Crystal & Case & Theory & Remark & Result \\
\hline
Mo(C6H6)(CO)2 + CH4 → MoH(C6H6)(CH3)(CO)2 (gas phase, oxidative addition) & - & ωB97X-D3(BJ) & the path may end in a higher isomer of the product & distance in the product between the formerly bonded C and H atoms 3.66 Å; MBO(C···H) for the cleaved bond in the product 0.00; length of the new molybdenum–carbon bond in the reaction product 2.26 Å; MBO(Mo–C) for the new bond in the product 0.99; length of the new molybdenum–hydrogen bond in the reaction product 1.70 Å; MBO(Mo–H) for the new bond in the product 0.79 \\
reactant complex of the gas-phase abstraction Si(CH3)3(N(CH3)2) + Br → Si(CH2)(CH3)2(N(CH3)2) + HBr & total electron spin 1/2 & ωB97X-D3(BJ) & - & C–H separation for the bond that undergoes scission in the reaction 1.10 Å; Mayer bond order for the carbon–hydrogen bond that undergoes cleavage in the reaction 0.92; r(Br–H) for the bond made in the reaction 3.03 Å; Mayer bond order of the new Br–H bond made by the reaction 0.00 \\
transition state of the gas-phase abstraction Sc(Me-amd)3 + CH3 → Sc(CH3NC(CH2)NCH3)(Me-amd)2 + CH4 & doublet path; Me-amd: N,N'-dimethylacetamidinate & ωB97X-D3(BJ) & - & bond-breaking C···H distance 1.31 Å; Mayer bond order of the breaking C–H bond 0.54; incipient C–H bond distance 1.39 Å; MBO of the forming C–H bond 0.50 \\
the gas-phase abstraction SiH(CH3)3 + CF3 → SiH(CH2)(CH3)2 + CHF3 & - & ωB97X-D3(BJ) & - & C-H bond length in the second product (bond formed by the reaction) 1.10 Å; Mayer bond order of the new C-H bond in the second product 0.99; partial atomic charge of carbon in the second product (Hirshfeld method) 0.21 e \\
transition state of the gas-phase abstraction Ru(cod)(CO)3 + O → Ru(cyclo[CH2CH2CHCHCH2CHCHCH])(CO)3 + OH & triplet path; cod: 1,5-cyclooctadiene & ωB97X-D3(BJ) & - & bond-breaking C···H distance 1.28 Å; Mayer bond order of the breaking C–H bond 0.57; incipient O–H bond distance 1.23 Å; MBO of the forming O–H bond 0.43 \\
gas-phase reaction between Si(OCH3)4 and atomic F yielding Si(OCH2)(OCH3)3 and HF by abstraction & - & ωB97X-D3(BJ) & - & reacting C-H bond length in reactant 1 1.10 Å; Mayer bond order in reactant 1 of the C–H bond involved in the reaction 0.97; Hirshfeld partial charge on C at the reaction center of the first reactant -0.02 e \\
gas-phase abstraction step [Ir(EtCp)(CO)2] + NH2 → [Ir(cyclo[C(CH2CH2)CHCHCHCH])(CO)2] + NH3 & - & ωB97X-D3(BJ) & - & reacting C-H bond length in reactant 1 1.10 Å; Mayer bond order in reactant 1 of the C–H bond involved in the reaction 0.97; Hirshfeld charge q_Ir in reactant 1 0.04 e; Hirshfeld partial charge on C at the reaction center of the first reactant -0.12 e \\
transition state of the gas-phase abstraction Al(CH3CH(CH3)O)(CH3)2 + H → Al(CH3CH(CH3)O)(CH2)(CH3) + H2 & on the doublet surface & ωB97X-D3(BJ) & - & bond-breaking C···H distance 1.34 Å; Mayer bond order of the breaking C–H bond 0.48; forming H–H bond length 0.96 Å; forming H···H Mayer bond order 0.47 \\
SiCl(CH3)3 + CF3 → SiCl(CH2)(CH3)2 + CHF3 (abstraction, gas phase) & - & ωB97X-D3(BJ) & - & C-H bond length in the second product (bond formed by the reaction) 1.10 Å; Mayer bond order of the new C-H bond in the second product 0.99; partial atomic charge of carbon in the second product (Hirshfeld method) 0.21 e \\